SiO₂-on-silicon system with (001) substrate orientation, added In atom (bonded to 1 H at 1.98 Å and 3 Si at 2.50 to 2.53 Å; 3.9 Å into the Si from the interface) at In on Si's site with added H (charge 0; 3.2 Å into the Si from the interface) in a stack by PBEsol ΔSCF on HSE06 geometries (remark: atoms' shifts narrowly missed their lab check; one small model of the interface) -> difference of the In 3d binding energy from that of gaseous InCl3 (the solid's counted from the valence band maximum of Si, and the gas's from the vacuum level) -9.18 eV
bare monoclinic HfO2(001), S atom (bonded to 2 H, and to Hf of the surface; donating an H bond to O) of intact adsorbed H2S, coverage 0.95 per nm² by r2SCAN+rVV10 (remark: the surface is metastable, as it has a lower form; at best metastable, as a reacted form is lower) -> minimum S–H bond length 1.35 angstrom, maximum bond distance r_max(S–H) 1.37 angstrom, distance from adsorbate S to the bonded surface Hf atom 2.75 angstrom, H···O distance as donor D in D–H···O 1.89 angstrom, height h above the top non-H atom of the adsorbate-free slab 1.6 angstrom
gaseous Pt(CO)3(PH3), name: tricarbonyl(phosphine)platinum by G0W0@ωB97X-D3(BJ)//ωB97X-D3(BJ) (remark: not checked against measurements) -> electron binding energy of occupied level 1, numbered downward from the highest with degenerate levels taken together 8.3 eV, electron binding energy of occupied level 2, numbered downward from the highest with degenerate levels taken together 8.7 eV, electron binding energy of occupied level 3, numbered downward from the highest with degenerate levels taken together 10.7 eV, electron binding energy of occupied level 4, numbered downward from the highest with degenerate levels taken together 13.2 eV, electron binding energy of occupied level 5, numbered downward from the highest with degenerate levels taken together 14.5 eV, electron binding energy of occupied level 6, numbered downward from the highest with degenerate levels taken together 15.8 eV
α-Al₂O₃ (space group R3̄c), Ca substituting for Al (Ca_Al), charge +1, spin 1, about C1 symmetry, nucleus: Al with 6 O at 1.80 to 2.12 Å, 2.12 Å from the atom with the most spin by r2SCAN on HSE06 geometries -> ²⁷Al CQ -6.66 MHz, atomic spin population (Voronoi partitioning) -0.005 electrons
hexagonal CSi (space group P6₃mc), interstitial O atom at the Si-type core of the Frank partial of vacancy character, 4H polytype, b = 1/4[0001], line direction ⟨11-20⟩, fault plane (0001), lowest-energy core found, one defect every 12.3 Å along the line by HSE06 on r2SCAN geometries (remark: the same calculation in r2SCAN missed its lab check in Si; the clean core has a lower form, which was corrected for) -> dislocation binding energy of the defect with charge 0, positive if attractive 5.58 eV
cubic BaF₂ (space group Fm3̄m), fluorite structure, (111)[112̄] shear, other stress components relaxed by r2SCAN meta-GGA (remark: past the first instability in r2SCAN) -> ε⊥ (normal to the slip plane) at shear strain γ = 28% 1.3 %, ε⊥ (normal to the slip plane) at shear strain γ = 31.5% 2.1 %, ε⊥ (normal to the slip plane) at shear strain γ = 35% 3.9 %
the reaction Ru(C6H6)(tmm)* → Ru(C6H6)* + tmm* on Ru(0001) precovered with 3.1 tmm per nm², 1.59 nm² cell, tmm: trimethylenemethane by rev-vdW-DF2 (remark: this method missed its lab check on clean surfaces' barriers; only an estimate, as no saddle converged) -> transition-state energy relative to the adsorbed reactant 6.50 eV, energy of the activated complex relative to the reactant in the gas phase 5.97 eV
substitution step from [CrO₂(OH)₂] + C₆H₈O₇ to [CrO₂(C₆H₇O₇)(OH)] + H₂O in water, ligand, in any protonation state: citrate by PBE0-D3(BJ)/SMD//B3LYP-D4 with 12 explicit outer waters (remark: not checked against measurements, and ωB97M-V/SMD's mean absolute error on binding constants is 2.5 log units; a species often fell apart among outer waters) -> decimal logarithm of the equilibrium constant K at 25 °C -3.0
In₂O₃ (amorphous), O atom (bonded to 4 In; 3.00 Å from the defect) at an O vacancy holding one H (charge +1; as H on metal; the missing O was bonded to 4 In; nearest metals In at 2.0 Å, In at 2.4 Å, In at 2.5 Å, In at 2.6 Å and In at 3.4 Å) by HSE06 on r2SCAN geometries (remark: such values missed their lab check; a learned potential made the glass) -> nuclear quadrupole coupling constant C_Q of ¹⁷O -1.08 MHz
ordered Hf₀.₅Zr₀.₅O₂ (space group Pc), W-O pair (W_Hf–Oᵢ), polar orthorhombic phase, Hf and Zr in alternate (001) planes, charge -1, spin 1/2, about C1 symmetry, nucleus: Hf with 7 O at 2.02 to 2.35 Å, 3.66 Å from the atom with the most spin by HSE06 hybrid DFT (remark: hardly checked against measurements for such a metal; the isotropic part lacks core polarization) -> A_iso(¹⁷⁷Hf) 8.54 MHz, ¹⁷⁷Hf anisotropic hyperfine parameter b (A∥ = a + 2b) 0.51 MHz
Zr(CH₃)₂(ad) + H(ad) → Zr(CH₃)(ad) + CH₄(ad) on Si-terminated ZrSi₂(021), axes chosen so that c < a < b by RPBE//rev-vdW-DF2 (remark: this method puts whole depositions too far uphill) -> energy of reaction with all species adsorbed separately -0.37 eV
wurtzite AlN, Hf-Li pair (Hf_Al–Li_Al), minimum-energy configuration at every charge state by HSE06 hybrid DFT (remark: not checked against measurements) -> ε(0/-1) − E_VBM at ΔV/V = -1.5% (hydrostatic) 1.258 eV, ε(0/-1) − E_VBM at ΔV/V = +1.5% (hydrostatic) 1.288 eV, (0/-1) charge transition level above the VBM at -2% biaxial strain in the (001) plane 1.511 eV, (0/-1) charge transition level above the VBM at +2% biaxial strain in the (001) plane 1.054 eV, thermodynamic transition level (0/-1) relative to the valence band maximum, uniaxial stress along [100] giving -1% strain, energetically preferred orientation 1.326 eV, thermodynamic transition level (0/-1) relative to the valence band maximum, uniaxial stress along [100] giving +1% strain, energetically preferred orientation 1.228 eV
cubic AlSc (space group Pm3̄m), free-standing wire, 1.08 nm across and running along [100],, 16 atoms per unit cell, composition Al₈Sc₈, T = 300 K, transport along the wire axis, projected onto atomic spheres by r2SCAN meta-GGA (remark: magnetic here, unlike the bulk, perhaps spuriously; functionals differ widely on its moments; its moments gain little, and may vanish with more k-points) -> G_undercoordinated/G_total (ballistic) 77.0 %
Pca2₁ HfO₂ with 3.12% Mg on cation sites, compensated by vacancies on 1.56% of O sites, εxx = εyy = +2% referred to the polar phase's (001) plane, this phase's own lowest-energy orientation, one SQS realization, Hf₃₁MgO₆₃ by r2SCAN+rVV10 -> cell volume normalised by the number of cation sites 33.80 Å^3, average in-plane stress (positive = tensile, negative = compressive) 5.9 GPa
amorphous InGaZnO4, O atom (bonded to 1 Ga and 3 Zn; 2.94 Å from the defect) at an O vacancy with one H 2.2 Å away (charge -1; as H on metal; the missing O was bonded to 1 In, 1 Ga and 1 Zn; the metals nearest to the vacant site are In at 1.6 Å, Ga at 1.7 Å, Zn at 2.5 Å, Zn at 2.7 Å and Ga at 3.7 Å) by LAK on r2SCAN geometries (remark: such values missed their lab check; a learned potential made the glass; metals trap two of the electrons, and in HSE06 such forms are almost never as stable as charge +1) -> nuclear quadrupole coupling constant C_Q of ¹⁷O -2.02 MHz
trigonal LiNbO₃, Ir substituting for Nb (Ir_Nb) by r2SCAN with HSE06 band edges -> E_ZPL (electron capture, initial charge +1) 2.56 eV, lattice relaxation energy for electron capture by the +1 charge state 0.75 eV, mean energy of the phonons coupled to electron capture by a center of charge +1 80 meV, lower bound on the Huang–Rhys factor S for electron capture in charge state +1 9.5, classical activation energy for non-radiative electron capture by a centre of charge +1 1.08 eV, spectral width of the emission at T = 300 K (e⁻ capture, initial q = +1) 0.60 eV
hydroxylated β-Ga₂O₃(010) with 5.8 terminal and 5.8 bridging OH/nm², reaction O-H* + Zr(NMe2)4 → O-Zr(NMe2)3* + HNMe2 (first ligand exchange), cell cross-section 1.37 nm² parallel to the surface by ωB97M-V//r2SCAN+rVV10 (remark: r2SCAN+rVV10 missed its lab check on barriers; a barrierless path may exist; a surface atom is also pulled from its site; other bonds change too; the path ends above the lowest product, and the step's own rise may be far lower) -> overall kinetic barrier for reaction and desorption (largest cumulative climb between any state and a later one) 1.00 eV
the reaction CH3CH(CH3)OH* → CH3CH(CH3)O* + H* on Rh(111) precovered with 1.3 hfac per nm², 1.57 nm² cell, hfac: hexafluoroacetylacetonate by optB88-vdW//rev-vdW-DF2 (remark: the same calculation in rev-vdW-DF2 missed its lab check on clean surfaces' barriers; the barrier may be too high, as the path starts above the reactants' lowest state; the clean surface's cell may differ in width) -> ΔETS relative to the clean surface (gas-phase reference for both) -0.20 eV
SiH₂I₂(ads) → SiHI₂(ads) + H(ads) on Ni-terminated δ-Ni₂Si(100) (axes b < a < c), I-precovered at 5.7 nm⁻², 1.05 nm² of surface per periodic cell by harmonic transition-state theory on rev-vdW-DF2 (remark: this method missed its lab check on clean surfaces' barriers) -> log10(k_rev/s⁻¹) at 300 °C, per site at unit coverages 7.9, log10(reaction probability per collision from the gas) at 300 °C, site blocking by the layer ignored 0.0
bulk SnO₂ (P42/mnm) in which Se substitutes for 4.17 mol% of the Sn (dopant density 1.1×10²¹ cm⁻³), periodically repeated neutral dopants, lattice constants fixed at the undoped r2SCAN values, no SOC by r2SCAN meta-GGA (remark: not checked against measurements; the conduction band edge is ill-defined) -> doping-induced shift of the lowest level of the split conduction band edge -1.539 eV, spectral weight of the lowest level of the split conduction band edge 29 %, ΔE of the second-lowest split CBM level (doped minus undoped) 0.493 eV, spectral weight carried by the second-lowest level arising from the conduction-band-edge splitting 69 %
reaction Al(C2H5)(acac)* → Al(C2H5)* + acac* on Al/Cu-terminated η2-CuAl(001) (axes b < c < a), acac: acetylacetonate by harmonic transition-state theory on rev-vdW-DF2 (remark: this method missed its lab check on barriers) -> log10 of the forward rate coefficient in s⁻¹ at 200 °C -3.8, log10 of the forward rate coefficient in s⁻¹ at 300 °C -0.5, log10 of the forward rate coefficient in s⁻¹ at 400 °C 1.9, log10(k_rev/s⁻¹) at 300 °C, per site at unit coverages 7.5
hexagonal Al₃Ir (space group P6₃/mmc), self-supporting film (orientation (101̄0), thickness 0.46 nm), atomic layers: 4, termination: Al on both faces by PBEsol on rescaled r2SCAN geometries (remark: partly reconstructed from the ideal cut) -> N(EF) 0.425 states/(eV atom)
near-interface carbon interstitial in SiO₂/4H-SiC(11̄00), depth 2.4 Å in 4H-SiC (interface 1), coordination 1C+2Si for q = +2, 1C+3Si for q = -2 by HSE06 hybrid DFT (remark: one site in one model; the defect moves or rebonds away from this site; its depth differs with its charge; this method missed its lab check) -> (0/-1) charge transition level above the VBM of amorphous SiO₂ 4.66 eV, EC − Et (0/-1, a-SiO₂) 2.82 eV
AbbA BaaB stacking of GaSe-type In₂SSe (Se-In-In-S from the bottom) on GaSe-type In₂SSe (S-In-In-Se from the bottom), stacking listed bottom to top, anions in uppercase by HSE06 on r2SCAN+rVV10 geometries (remark: not checked against measurements) -> calculated VBM–CBM gap 2.04 eV
non-crystalline Ga-Zn oxide of metal composition Ga:Zn = 1:1, O atom (bonded to 2 Ga and 2 Zn; to 2 Ga and 1 Zn without the defect; 3.12 Å from the defect) at an O vacancy (charge +2; the missing O was bonded to 1 Ga and 2 Zn; nearest metals Zn at 2.5 Å, Zn at 2.5 Å, Ga at 2.8 Å, Ga at 3.1 Å and Ga at 3.4 Å) by r2SCAN meta-GGA (remark: not checked against measurements; a learned potential made the glass; includes a lasting rearrangement of the glass; without the cell's charged background, about 0.2 eV higher per unit of positive charge; with the core hole its sign may differ) -> initial-state O 1s binding energy relative to the average for oxygen in the defect-free film 0.32 eV, change in the atom's initial-state O 1s binding energy on introducing the defect 0.33 eV
In-Ga-Zn oxide (amorphous, 3:1:2 metal atomic ratio), O atom (neighbours Zn at 1.98 Å (which has 4 O), Zn at 2.08 Å (4 O), In at 2.14 Å (6 O), In at 2.16 Å (6 O)), quenched, defect-free, sample ID 6, 1 eV broadening applied, energy calibrant: measured ZnO peak by LAK with a full core hole on r2SCAN geometries (remark: such values missed their lab check; a learned potential made the glass) -> onset energy of the oxygen K-edge NEXAFS spectrum at the 0.25 Mb level 532.01 eV, O K-edge absorption centroid position in the 528–548 eV window 538.17 eV, O K-edge XAS peak position (1st of 3 peaks) 533.9 eV, O K-edge photoabsorption peak location (no. 2 of 3) 535.4 eV, O K-edge XAS peak energy E_peak (3rd of 3) 538.9 eV
cubic AsGa (space group F4̄3m), Sn_Ga at the Ga core of the perfect 60° dislocation, Burgers vector 1/2⟨110⟩, line along ⟨110⟩, glide plane (111), core structure: glide set, with a 5/7 ring and a single period, one defect per 16.0 Å of line by HSE06 on r2SCAN geometries (remark: not checked against measurements) -> equilibrium charge state q at the dislocation core for EF = E_VBM + Eg/2 -1 e, thermodynamically stable defect charge state in bulk, midgap Fermi level 1 e
Fe at the Σ5 (310)[001] symmetric tilt grain boundary in fcc Cu, one solute atom per 0.81 nm² by GGA-PBEsol (remark: only its sign in r2SCAN was checked against measurements) -> ΔW_sep per solute atom (Rice-Wang), solute at the most stable site of either fracture surface, negative for embrittlement 0.00 eV
hexagonal La₂O₃ (space group P3̄m1), Cr substituting for La (Cr_La), total spin moment of 0 μB in the +3 charge state and 1 μB in the +2 charge state by HISS (remark: a lower electronic state was found; such values missed their lab check) -> spectral width of the emission at T = 0 K (e⁻ capture, initial q = +3) 0.50 eV
beta-MoSi2 (space group P6222), interstitial Mn by HSE06 hybrid DFT (remark: a lower state may be missing; a charge may not be stable; a further charge may be stable; this method missed its lab check) -> lowest stable defect charge state -2 e
In-Ga-Zn oxide (amorphous, 2:1:2 metal atomic ratio), O atom (bonded to 3 In; 3.69 Å from the defect) at interstitial H (charge +1; as a hydroxyl; nearest metals In at 2.6 Å, Zn at 2.7 Å, In at 2.7 Å, Ga at 2.7 Å and In at 3.0 Å) by LAK on r2SCAN geometries (remark: such values missed their lab check; a learned potential made the glass) -> nuclear quadrupole coupling constant C_Q of ¹⁷O 4.06 MHz
otherwise H-covered diamond(001)-2×1, reaction C2H2(g) → C2H2* (addition to dangling bonds; one C atom bonds to each site) at the two atoms of one dimer (bare C and bare C), 1.01 nm² cell by HSE06-D3(BJ)//r2SCAN+rVV10 (remark: not checked against measurements) -> adsorption energy before reaction, E(adsorbed) − E(separated) -0.26 eV, reaction energy ΔE, separated reactants → product -3.99 eV